single F-for-Al substitution in the terminating Al plane of NiAl(100) by rev-vdW-DF2 (remark: this method missed its lab check on pure metals; metastable, as the impurity lies over 1 eV lower away from the site) -> segregation energy relative to the equivalent site 5.7 Å below the surface (negative if this site is favored) -1.92 eV
Nb (niobium metal) (Im-3m, #229), Ag solute atom at an Nb lattice site, coherent TB on (112),, after sliding sideways from the ideal structure by RPBE on r2SCAN geometries (remark: not checked against measurements; the reference site may not be converged) -> segregation energy at the site closest to the fault plane (negative = bound) -0.061 eV
Mo (molybdenum) (Im-3m, #229), Cr replacing Mo at the peak of the γ-surface path for a 1/2[11-1] displacement on (112) by RPBE on r2SCAN geometries (remark: not checked against measurements; the guest's magnetic state differs between sites; this method finds another magnetic state) -> segregation energy at the site closest to the fault plane (negative = bound) -0.162 eV
hexagonal MoSi2(10-11) surface (Si-terminated) containing one Br-on-Mo point defect at a depth of 1.7 Å, Br relaxes off the site by RPBE on rescaled rev-vdW-DF2 geometries (remark: the same calculation in rev-vdW-DF2 missed its lab check on pure metals; a host atom moved far off its site; metastable, as a structure with a displaced host atom lies lower; reference state: a host atom moved far off its site) -> segregation energy relative to the equivalent site 4.6 Å below the surface (negative if this site is favored) -4.45 eV
Ir in place of one Si atom 2.6 Å below the Si/Ti-terminated Ti5Si3(0001) surface by RPBE on rescaled rev-vdW-DF2 geometries (remark: the same calculation in rev-vdW-DF2 missed its lab check on pure metals; not fully relaxed; reference state: run without spin, though it may be magnetic) -> segregation energy relative to the equivalent site 5.1 Å below the surface (negative if this site is favored) -0.37 eV
AlN (F-43m), O on N's site at the intrinsic stacking fault on (111), charge +1 by r2SCAN (VASP) (remark: not checked against measurements; uncertain by about 0.02 eV from the potential step across the fault) -> dopant segregation energy at the site closest to the fault plane, taken from the side of the polar fault with the lower dopant energy, negative values meaning segregation is favored 0.318 eV, dopant segregation energy at the most favorable site near the fault, taken from the side of the polar fault with the lower dopant energy, negative values meaning segregation is favored -0.003 eV
CdSe (P63mc), Ca on Cd's site at the I2 stacking fault on (0001), charge 0 by HSE06 on r2SCAN geometries (VASP) (remark: not checked against measurements) -> segregation energy at the site closest to the fault plane (negative = bound) 0.033 eV, segregation energy at the lowest-energy site near the fault (negative = bound) 0.013 eV
substitutional Ir on the Si site 0.6 Å below the Ni-terminated δ-Ni2Si(100) surface, axes b < a < c by r2SCAN+rVV10 on rescaled rev-vdW-DF2 geometries (remark: the same calculation in rev-vdW-DF2 missed its lab check on pure metals) -> segregation energy relative to the equivalent site 3.5 Å below the surface (negative if this site is favored) -0.43 eV
Ti (titanium) (P63/mmc, #194), Zr replacing Ti at the peak of the γ-surface path for a 1/3[-12-10] displacement on (10-10) by RPBE on r2SCAN geometries (remark: not checked against measurements) -> segregation energy at the site closest to the fault plane (negative = bound) -0.224 eV
InP (F-43m), B on In's site at the coherent twin boundary on (111), a rotation twin, charge 0 by HSE06 on r2SCAN geometries (VASP) (remark: not checked against measurements; a relaxation didn't converge) -> segregation energy at the site closest to the fault plane (negative = bound) 0.046 eV, segregation energy at the lowest-energy site near the fault (negative = bound) -0.018 eV
BAs (boron arsenide) (F-43m, #216), C solute atom at an B lattice site, coherent TB on (111),, a rotation twin, charge +1 by PBEsol on rescaled r2SCAN geometries (VASP) (remark: not checked against measurements; uncertain by about 0.005 eV from the potential step across the fault) -> dopant segregation energy at the site closest to the fault plane, taken from the side of the polar fault with the lower dopant energy, negative values meaning segregation is favored 0.007 eV
Zr in place of one Si atom 0.4 Å below the Sc-terminated ScSi(010) surface, axes c < a < b by BEEF-vdW on rescaled rev-vdW-DF2 geometries (remark: the same calculation in rev-vdW-DF2 missed its lab check on pure metals; not fully relaxed; reference state: run without spin, though it may be magnetic) -> segregation energy relative to the equivalent site 5.4 Å below the surface (negative if this site is favored) -0.70 eV
Au (gold) (Fm-3m, #225), Cu solute atom at an Au lattice site, coherent TB on (111), by PBEsol on rescaled r2SCAN geometries (VASP) (remark: not checked against measurements) -> segregation energy at the site closest to the fault plane (negative = bound) 0.017 eV, segregation energy at the lowest-energy site near the fault (negative = bound) 0.011 eV
Os (osmium) (P63/mmc, #194), Pt replacing Os at the I2 fault, (0001) plane, by PBEsol on r2SCAN geometries (remark: not checked against measurements; the reference site may not be converged) -> segregation energy at the site closest to the fault plane (negative = bound) -0.446 eV
Pt (platinum) (Fm-3m, #225), As_Pt at the (111) intrinsic stacking fault by RPBE on r2SCAN geometries (remark: not checked against measurements; a lower structure may be missing) -> segregation energy at the site closest to the fault plane (negative = bound) -0.159 eV
ZrN (Fm-3m), Co on Zr's site at the coherent twin boundary through the cations on (111) by RPBE on r2SCAN geometries (remark: not checked against measurements; the reference site may not be converged) -> segregation energy at the site closest to the fault plane (negative = bound) 0.142 eV, segregation energy at the lowest-energy site near the fault (negative = bound) 0.032 eV
Hf (hafnium) (P63/mmc, #194), Pb replacing Hf at the I2 fault, (0001) plane, by RPBE on r2SCAN geometries (remark: not checked against measurements) -> segregation energy at the site closest to the fault plane (negative = bound) -0.508 eV